Within r2SCAN+rVV10, monoclinic Cd2Cl3F (C2/m, monoclinic) is found to have a formation enthalpy of -1.66 eV/atom.
Within r2SCAN, Sr2Ag4In3 (Cmce) is found to have a formation enthalpy of -0.31 eV/atom.
monoclinic SmMo2O7F (P2/c, monoclinic) was studied in r2SCAN, where its formation enthalpy equals -2.69 eV/atom.
Within r2SCAN, monoclinic KCuF4 (P2_1/c, monoclinic) is found to have a formation enthalpy of -2.18 eV/atom.
Within r2SCAN, Ti3NbFe (C2/m) is found to have a formation enthalpy of -0.03 eV/atom.
monoclinic Rb3Cd2FeCl9 (C2/m, monoclinic) was studied in r2SCAN+U+rVV10, where its formation enthalpy equals -1.71 eV/atom.
Within r2SCAN+U, Sr2MnNbO6 (C2/c) is found to have a formation enthalpy of -3.02 eV/atom.
Within r2SCAN, monoclinic K2U2O7 (P2_1/c, monoclinic) is found to have a formation enthalpy of -3.08 eV/atom. Experiment gives K2U2O7 (R-3m) a formation enthalpy of -3250.5 kJ/mol (298.15 K, solution calorimetry).